Calculated properties

Q: What does DFT-r2SCAN give for Sc3RhPd2 [P4/mmm, #123]?
A: The electric field gradient Vzz at Rh is 0.49 ×10²¹ V/m², the EFG asymmetry parameter η at the Rh site is 0.00 and the electric field gradient Vzz at Pd is 0.03 ×10²¹ V/m².

Q: What does r2SCAN+U give for Ag2CuPdF6 [P2_1/c, #14]?
A: The electric field gradient Vzz at Ag is -3.19 ×10²¹ V/m², the EFG asymmetry parameter η at the Ag site is 0.52, the electric field gradient Vzz at Cu is -24.4 ×10²¹ V/m², the EFG asymmetry parameter η at the Cu site is 0.03, the Cu quadrupolar coupling constant CQ (absolute value) is 130 MHz and the highest NQR transition frequency for Cu is 65.0 MHz.

Task: estimate the DFT-r2SCAN result for YTa3C4 [Cmmm].
Answer: electric field gradient Vzz at Y 1.37 ×10²¹ V/m² and EFG asymmetry parameter η at the Y site 0.44

Q: What does DFT-r2SCAN give for SrRuO3 (SRO) [Cmcm, #63]?
A: The electric field gradient Vzz at Sr is 6.55 ×10²¹ V/m², the EFG asymmetry parameter η at the Sr site is 0.22, the Sr quadrupolar coupling constant CQ (absolute value) is 48.3 MHz, the highest NQR transition frequency for Sr is 8.02 MHz, the electric field gradient Vzz at Ru is 12.5 ×10²¹ V/m² and the EFG asymmetry parameter η at the Ru site is 0.10.

Q: What does r2SCAN+U give for CoFeF5 [Immm, #71]?
A: The electric field gradient Vzz at Co is 10.2 ×10²¹ V/m², the EFG asymmetry parameter η at the Co site is 0.31, the Co quadrupolar coupling constant CQ (absolute value) is 104 MHz, the highest NQR transition frequency for Co is 22.0 MHz, the electric field gradient Vzz at Fe is -1.12 ×10²¹ V/m² and the EFG asymmetry parameter η at the Fe site is 0.84.

Task: estimate the DFT-r2SCAN result for Zr3Ti3Ge2Si [P-62m, #189].
Answer: electric field gradient Vzz at Zr -3.24 ×10²¹ V/m², EFG asymmetry parameter η at the Zr site 0.52, Zr quadrupolar coupling constant CQ (absolute value) 13.8 MHz, highest NQR transition frequency for Zr 3.94 MHz, electric field gradient Vzz at Ti 2.02 ×10²¹ V/m² and EFG asymmetry parameter η at the Ti site 0.81

Q: What does DFT-r2SCAN give for Na2PdH2 [I4/mmm, #139]?
A: The electric field gradient Vzz at Na is 0.59 ×10²¹ V/m², the EFG asymmetry parameter η at the Na site is 0.00, the Na quadrupolar coupling constant CQ (absolute value) is 1.49 MHz, the highest NQR transition frequency for Na is 0.745 MHz, the electric field gradient Vzz at Pd is -20.3 ×10²¹ V/m² and the EFG asymmetry parameter η at the Pd site is 0.00.

Task: estimate the r2SCAN+U result for Na3Co(AsO4)(BO3) [P21/m].
Answer: electric field gradient Vzz at Co 3.27 ×10²¹ V/m², EFG asymmetry parameter η at the Co site 0.93, Co quadrupolar coupling constant CQ (absolute value) 33.2 MHz, highest NQR transition frequency for Co 6.45 MHz, electric field gradient Vzz at B 2.54 ×10²¹ V/m² and EFG asymmetry parameter η at the B site 0.38